Calculated properties

vdW-DF2 gives Br2 adsorbed on bare Rh(111) (coverage 1.01 per nm², reacted: split into 2 × Br (on Rh), 1 Br-Br bond opened) a shortest bond from adsorbate Br to surface Rh of 2.67 Å.